compound; system; functional; remark; result
reaction Ru(EtCp)2* → Ru(EtCp)* + (EtCp)* on Ru(0001) precovered with 1.3 (EtCp) per nm²; periodic surface cell of 1.59 square nanometres; RPBE//rev-vdW-DF2; DFT didn't follow the whole path; energy of the transition state relative to the gas-phase reactant 2.64 eV
loss of iodine from SiI3N(C(CH3)(NCH3))(CH3)* to form SiI2N(C(CH3)(NCH3))(CH3)* and I* on the Si-terminated (111) facet of NiSi2; -; rev-vdW-DF2; this method missed its lab check; energy of the transition state relative to the gas-phase reactant -0.67 eV
O2_ads → 2 O_ads on Ir(111) (CH2CHCH2 precoverage = 2.9 nm⁻²); periodic surface cell of 1.03 square nanometres; optB88-vdW//rev-vdW-DF2; "the same calculation in rev-vdW-DF2 missed its lab check on clean surfaces' barriers; any barrier to entering the layer is left out"; energy of the transition state relative to the gas-phase reactant -1.80 eV
bond-breaking step CH3CH2OH* → CH3CHOH* + H* on bromine-precovered molybdenum (110), 5.3 Br nm⁻²; periodic surface cell of 1.12 square nanometres; optB88-vdW//rev-vdW-DF2; "the same calculation in rev-vdW-DF2 missed its lab check on clean surfaces' barriers; the barrier may be too high, as the path starts above the reactants' lowest state; the layer rearranges into a higher form than its reference, and a lower one may exist; any barrier to entering the layer is left out"; energy of the transition state relative to the gas-phase reactant 0.14 eV
the reaction O2* → 2 O* on Si-terminated tetragonal MoSi2(112) precovered with 7.3 O per nm²; 1.24 nm² cell; RPBE//rev-vdW-DF2; "the layer has a lower arrangement that the search missed; the surface itself rearranges; counts from the reactant's rearranged layer; the top may be too high, as its layer is in a higher form than the reactant's; may include a further rebuilding of the surface; any barrier to entering the layer is left out"; energy of the transition state relative to the gas-phase reactant -2.29 eV
reaction Rh(cod)(Cp)* → Rh(cyclo[CCHCHCHCH])(cod)* + H* on Rh(111) precovered with 10.2 H per nm²; 1.57 nm² cell, cod: 1,5-cyclooctadiene; RPBE//rev-vdW-DF2; "the barrier may be too high, as the path starts above the reactants' lowest state; any barrier to entering the layer is left out"; energy of the transition state relative to the gas-phase reactant 0.94 eV
the reaction Ti(CH3)Cl3* → Ti(CH3)Cl2* + Cl* on Si-terminated C49-TiSi2(021) (axes a < c < b); -; RPBE//rev-vdW-DF2; DFT didn't follow the whole path; energy of the transition state relative to the gas-phase reactant 0.63 eV
CuAl2(001) surface reaction AlH(CH3)2* → Al(CH3)2* + H* (θ phase, Al-terminated slab, 21.9 at./nm² of preadsorbed Cu); periodic surface cell of 1.46 square nanometres; rev-vdW-DF2; "this method missed its lab check on clean surfaces' barriers; the layer has a lower arrangement that the search missed; the barrier may be too high, as the path starts above the reactants' lowest state; the surface itself rearranges; counts from the reactant's rearranged layer; the layer is metastable; the top lies below the separated reactants or products"; "energy of the transition state relative to the gas-phase reactant -2.01 eV; energy of the transition state less that on the clean surface, both relative to the gas -0.92 eV"